At the r2SCAN+rVV10 level, a T-phase (P4mm) PbZr0.5Ti0.5O3 (001) layer between two grounded Ag (001) contacts (16 cation planes thick, ending in (Zr,Ti)O2 below and PbO above, ordered alloy, fcc Ag strained to fit the film, single domain, at the bottom electrode) (remark: this method missed its lab check; sensitive to the k-mesh; an interface reacted; includes any change in the interface's bonding) shows a change in electron Schottky barrier height on polarization reversal (P away from minus toward the electrode) of 1.67 eV and an effective interfacial screening length of 0.098 angstrom.
According to rev-vdW-DF2, the reaction HfNI2* → HfNI* + I* on Hf/N-terminated HfN(100) (remark: this method puts whole depositions too far uphill) has a reaction energy with each species adsorbed separately of 0.40 eV.
According to harmonic transition-state theory on RPBE//rev-vdW-DF2, the reaction Ni(tmeda)Cl2* → Ni(tmeda)Cl* + Cl* on Al/Ni-terminated NiAl(110) precovered with 5.5 C2H5 per nm² (1.64 nm² cell, tmeda: tetramethylethylenediamine) (remark: the layer has a lower arrangement that the search missed; the saddle has no imaginary mode on a rigid slab; the layer rearranges into a higher form than its reference, and a lower one may exist; the search may have missed a lower arrangement of the layer; may be too fast, as any rise to the separated fragments isn't counted; may be bound too weakly, as this method favours another spin; the reactant is unbound in this method, so this means little) has a lg(k_fwd/s⁻¹) at 200 °C of 11.2, a lg(k_fwd/s⁻¹) at 300 °C of 11.5 and a lg(k_fwd/s⁻¹) at 400 °C of 11.7.
At the r2SCAN on HSE06 geometries level, Mg on Al's site next to Si on Al's site in α-Al2O3 [R-3c] (charge -1, spin 1/2, about C1 symmetry, nucleus: O with 1 Si at 1.73 Å and 3 Al at 1.89 to 2.09 Å, 1.73 Å from the atom with the most spin) (remark: this charge is never the stable one; the sign means little, as η is near 1) shows a ¹⁷O nuclear quadrupole coupling e²Qq/h of -2.81 MHz.
At the r2SCAN with semicore states level, an O atom (bonded to 3 In at 2.07 to 2.15 Å) in a-InGaZnO (In:Ga:Zn = 10:1:1) (melt-quench model no. 6, without defects) (remark: such values missed their lab check; a learned potential made the glass) shows a ¹⁷O quadrupole coupling C_Q (eQV_zz/h) of 2.92 MHz.
At the harmonic transition-state theory on RPBE//rev-vdW-DF2 level, the RhCl3* → RhCl2* + Cl* step on RhSi(011) with Si termination, MnP prototype, axes b < a < c, and 15.2 H per nm² preadsorbed (in-plane cell area 1.58 nm²) (remark: an adsorbed state may be short-lived; the saddle has no imaginary mode on a rigid slab; may be too fast, as any rise to the separated fragments isn't counted) shows a lg(k_fwd/s⁻¹) at 200 °C of 1.9, a lg(k_fwd/s⁻¹) at 300 °C of 3.7 and a lg(k_fwd/s⁻¹) at 400 °C of 5.0.
At the HSE06 level, substitutional C on an O site with added H near the amorphous Al2O3/amorphous InGaZn4O7 interface (1.9 Å from interface 1 on the amorphous InGaZn4O7 side) (remark: one site in one model; shallow levels aren't counted; the passivant doesn't stay bonded at the defect; includes a wider rearrangement of the stack) shows a thermodynamically stable charge state with EF at the valence band maximum of amorphous InGaZn4O7 of 7 e and a stable charge state with the Fermi level at the conduction band minimum of a-InGaZn4O7 of -1 e.
According to HSE06 on r2SCAN geometries, substitutional Mg on the Si site at the C core of the basal 90° Shockley partial dislocation in SiC [P63mc] (4H polytype, Burgers vector 1/3⟨1-100⟩, line along ⟨11-20⟩, glide plane (0001), core structure: glide set, with the single-period reconstruction, one defect per 12.3 Å of line) (remark: not checked against measurements) has a charge transition level ε(-1/-2) in the bulk, relative to the VBM of 1.15 eV.
According to RPBE//rev-vdW-DF2, Ru(acac)3(ads) on Ru(10-15) at a precoverage of 8.9 H nm⁻² (1.69 nm² cell, acac: acetylacetonate) (remark: the same calculation in rev-vdW-DF2 missed its lab check on clean surfaces) has an energy of adsorption (negative = exothermic) of 1.06 eV and a change in E_ads with respect to the pristine surface (positive = less strongly bound) of 2.50 eV.
According to HISS, P replacing Al (P_Al) in AlN (total magnetic moment 1 μB for q = +1 and 0 μB for q = 0, metastable configuration at q = 0) (remark: one charge is never the lowest (negative U); one vibration describes it poorly; such values missed their lab check) has an electron–phonon coupling strength (Huang–Rhys factor) in charge state +1, from the geometry of charge state 0 of 38, an effective mode energy in charge state +1, one-dimensional +1/0 configuration coordinate of 54 meV, an electron–phonon coupling strength (Huang–Rhys factor) in charge state 0, from the geometry of charge state +1 of 53, an effective mode energy in charge state 0, one-dimensional +1/0 configuration coordinate of 45 meV and a full width at half maximum of the emission band at 0 K for hole capture at charge 0 of 0.55 eV.
At the r2SCAN+rVV10 with PBEsol's Born charges and ε∞ level, rutile TiO2 with 2 Zn for Ti and 4 Sb for Ti in 12 formula units (lowest arrangement found, stress-free, space group Cmmm, the ideal rutile cell's axes a ≤ b, single domain at 0 K and fixed strain) (remark: this method missed its lab check; undoped rutile TiO2 comes out much too soft) shows an effective k value along c over ±1 MV/cm of 38.7, an induced polarization along c at 1 MV/cm of 3.34 μC cm⁻² and a stored energy density ∫E dP from 0 to 1 MV/cm along c of 1.66 J/cm³.
At the transition-state theory on RPBE with r2SCAN+rVV10's prefactor level, a single C adatom on bare W-terminated WC(0001) (remark: the same calculation in r2SCAN+rVV10 missed its lab check on barriers) shows a jump rate per path along the easiest diffusion direction at 25 °C of 170 s⁻¹, a jump rate per path along the easiest diffusion direction at 100 °C of 22000 s⁻¹, a jump rate per path along the easiest diffusion direction at 250 °C of 5.7e+06 s⁻¹ and a jump rate per path along the easiest diffusion direction at 400 °C of 1.2e+08 s⁻¹.
At the r2SCAN level, an O atom (bonded to 1 Ga and 2 Zn; 3.30 Å from the defect) at an O vacancy holding two H (charge +2; as one H on metal and a hydroxyl; the missing O was bonded to 2 Ga and 1 Zn; nearest metals Ga at 1.8 Å, Ga at 2.1 Å, Zn at 2.5 Å, Ga at 2.9 Å and Ga at 3.1 Å) in amorphous gallium zinc oxide with an atomic Ga:Zn ratio of 5:1 (remark: such values missed their lab check; a learned potential made the glass) shows a ¹⁷O quadrupole coupling C_Q (eQV_zz/h) of 4.87 MHz and a quadrupolar asymmetry of 0.54.
According to r2SCAN+rVV10, the reaction NH3(g) → NH2* + H* (dissociative adsorption; NH2 goes to the Ga atom and H to the P atom) at two bonded surface atoms (bare Ga and bare P) on clean GaP(110) (1.25 nm² cell) (remark: its k-points omit Γ, so the gap may be too wide) has a top of the slab's occupied states referenced to vacuum before the step of -5.79 eV and an energy of the slab's lowest unoccupied state relative to the vacuum level before reaction of -3.92 eV.
According to PBEsol, tetragonal (P42/nmc) ZrO2 with La on 3.12% of the cation sites and Cl on 1.56% of the anion sites (stress-free, one quasi-random Zr31LaO63Cl cell) (remark: the same calculation in r2SCAN+rVV10 missed its lab check) has an energy relative to the polar o-phase (Pca2_1) of 36.7 meV per formula unit.
According to rev-vdW-DF2, the reaction CHC* → CH* + C* on Ru/Si-terminated CsCl-type RuSi(110) precovered with 14.4 Si per nm² (in-plane cell area 0.97 nm²) (remark: the surface itself rearranges) has a carbon–carbon distance in the transition structure (bond being broken) of 2.28 angstrom, a ν‡ (magnitude of the imaginary frequency, fixed slab) of 249 cm^-1, a net atomic Bader charges summed over the adsorbate in the transition state of -3.56 e and a ZPE correction to the forward barrier of -0.09 eV.